DFT results

compound, symmetry, theory, remark, result, observed
Heusler ScCo2Ga, -, DFT-r2SCAN, -, wavelength (dip in reflectance) 700 nm; reflectance (dip in reflectance) 48 %, -
NpSi, "Cmcm, no. 63", DFT-r2SCAN, -, elastic constant (C44) 66.6 GPa; elastic constant (C55) 82.6 GPa; elastic constant (C66) 39.8 GPa, -
C12H22Si2, P21/c, r2SCAN+rVV10, -, energy of formation -0.2 eV per atom, -
Ni3Co3Te8, "R-3m, no. 166", DFT-r2SCAN, -, resistivity times mean free path along worst axis 26.3 ×10⁻¹⁶ Ω m², -
Ni8In2Sb, "C2/m, no. 12", DFT-r2SCAN, -, reflectance (450 nm) 43 %; reflectance (550 nm) 53 %; reflectance (633 nm) 59 %; reflectance (650 nm) 60 %, -
CoPtZn2, "Fm-3m, no. 225", DFT-r2SCAN, -, energy of formation -0.3 eV per atom, -
GdMgZn2, "Fm-3m, no. 225", DFT-r2SCAN, -, volume 20 Å³ per atom, -
AuGaO2, "R-3m, no. 166", DFT-r2SCAN, -, mean Bader basin volume (Au) 18.9 Å³; mean Bader basin volume (Ga) 7.1 Å³; mean Bader basin volume (O) 11.1 Å³, -
Sr2ZnGaN, "P21/m, no. 11", DFT-r2SCAN, -, nearest neighbours (Zn–N) 1.92 Å; nearest neighbours (Sr–N) 2.55 Å; nearest neighbours (Zn–Ga) 2.56 Å, -
CuS2O6F2, "P-1, no. 2", r2SCAN+U+rVV10, -, mean Bader basin volume (Cu) 8.8 Å³; mean Bader basin volume (S) 3.6 Å³; mean Bader basin volume (O) 14.9 Å³; mean Bader basin volume (F) 14.6 Å³, -
TlI, Cmcm, r2SCAN+rVV10, -, gap slope with pressure -78.5 meV/GPa; theoretical gap slope with log volume 1.49 eV; theoretical least direct gap slope with log volume 1.51 eV; hydrostatic bulk modulus 19.0 GPa, bulk modulus = 17.1 GPa
LaAgZn3, "Cmcm, no. 63", DFT-r2SCAN, -, mean Bader basin volume (La) 23.6 Å³; mean Bader basin volume (Ag) 23.0 Å³; mean Bader basin volume (Zn) 18.1 Å³, -
AgCoO3, "P-1, no. 2", r2SCAN+U shifted to the HSE06 gap, -, theoretical onset above band gap 0.00 eV; onset of direct absorption at 10 per μm 1.37 eV; direct absorption at 589 nm 56 per μm; efficiency of an ideal solar cell 0.5 μm thick by direct absorption 32.5 %, -
CoRuO4, I41md, r2SCAN+U, -, states at the Fermi level 0.40 per eV per atom, -
GaOF, "Pmmn, no. 59", r2SCAN+rVV10 shifted to the HSE06 gap, -, refractive index at long wavelengths 1.69; electronic permittivity 2.86; refractive index at 589 nm 1.71; birefringence at long wavelengths 0.065; birefringence at 589 nm 0.070; Abbe number 62, -
Mg2RhPt, "P4/mmm, no. 123", DFT-r2SCAN, -, nearest neighbours (Mg–Rh) 2.67 Å; nearest neighbours (Mg–Pt) 2.72 Å, -
Rb3Na2GaF9, "P-3m1, no. 164", DFT-r2SCAN, -, volume 15 Å³ per atom, -
Nb6RuAu, Pm-3, DFT-r2SCAN, -, interband ε2 (0.5 eV) 134; interband ε2 (0.75 eV) 73; interband ε2 (1 eV) 64; interband ε2 (1.25 eV) 62; interband ε2 (1.5 eV) 53; interband ε2 (2 eV) 36, -
FePd6Te, "P4/mmm, no. 123", DFT-r2SCAN, "metallic, and in good metals electrons carry most of the heat", bulk over shear modulus 3.97; longitudinal sound speed 4.40 km/s; transverse sound speed 1.91 km/s; mean sound speed 2.16 km/s; Debye temperature 258 K; minimum lattice thermal conductivity 0.73 W/(m K), -
La3AuS6, P-1, r2SCAN+rVV10, -, elastic constant (C44) 20.3 GPa; elastic constant (C55) 32.2 GPa; elastic constant (C66) 16.2 GPa; elastic constant (C14) -0.3 GPa; elastic constant (C15) -4.0 GPa; elastic constant (C16) -10.3 GPa, -
PdSnS4, "C2/m, no. 12", r2SCAN+rVV10, -, mean Bader basin volume (Pd) 13.9 Å³; mean Bader basin volume (Sn) 14.3 Å³; mean Bader basin volume (S) 23.9 Å³, -
FeRu6Ga5, "Cmmm, no. 65", DFT-r2SCAN, -, plasma frequency 3.82 eV; rms Fermi velocity 3.05 ×10⁵ m/s; resistivity times mean free path 11.8 ×10⁻¹⁶ Ω m²; lowest plasma frequency 3.31 eV; highest plasma frequency 4.38 eV; resistivity times mean free path along best axis 9.10 ×10⁻¹⁶ Ω m², -
LaPaSe4, P4/mmm, r2SCAN+rVV10, -, electron density of states mass 3.1 m_e; effective density of conduction states at 300 K 1.4e+20 per cm³; distance to the next conduction band 0.16 eV; hole mass 0.44 m_e; hole density of states mass 0.53 m_e; effective density of valence states at 300 K 9.6e+18 per cm³, -
Sc3Fe2Ge4, P-1, DFT-r2SCAN, -, largest spin moment within a sphere 2.47 μB, -
Rh2PtIn3, P-3m1, DFT-r2SCAN, -, wavelength (dip in reflectance) 490 nm; reflectance (dip in reflectance) 36 %, -
Na3Mg2TcO6, C2/m, DFT-r2SCAN, -, other spins edge below the valence band top 1.68 eV; other spins edge above the conduction band bottom 0.84 eV, -
Ba2SrMoO6, "Fm-3m, no. 225", DFT-r2SCAN, -, field gradient Vzz (Ba) 0.00 ×10²¹ V/m²; field gradient Vzz (Sr) 0.00 ×10²¹ V/m²; field gradient Vzz (Mo) 0.00 ×10²¹ V/m²; field gradient Vzz (O) -1.29 ×10²¹ V/m²; field gradient's asymmetry (O) 0.00; quadrupole coupling size (O) 0.798 MHz, -
LiAgSnBr4, Imma, r2SCAN+rVV10, -, theoretical least direct gap 3.03 eV; theoretical band gap with spin-orbit coupling 2.83 eV, -
Pd2SnTe, "P-6m2, no. 187", DFT-r2SCAN, -, reflectance (450 nm) 53 %; reflectance (550 nm) 56 %; reflectance (633 nm) 63 %; reflectance (650 nm) 63 %, -
Rb2Sb2Te3S, P1, r2SCAN+rVV10, -, field gradient Vzz (S) 14.3 ×10²¹ V/m²; field gradient's asymmetry (S) 0.46; quadrupole coupling size (S) 23.9 MHz; highest NQR line (S) 12.4 MHz, -
Co3O2F4, C2/m, r2SCAN+U, -, magnetisation 0.12 T, -
NaLiMnTe2, "P3m1, no. 156", r2SCAN+rVV10, -, electron density of states mass 3.4 m_e; effective density of conduction states at 300 K 1.6e+20 per cm³; distance to the next conduction band of its spin 0.08 eV; hole mass 0.86 m_e; hole density of states mass 1.3 m_e; effective density of valence states at 300 K 3.9e+19 per cm³, -